SnTeS4 (No. 31), In atom occupying a Te lattice site, 1 out of 4 / SevenNet-0+D3(BJ) (machine-learned potential) / substitutional energy -1.62 eV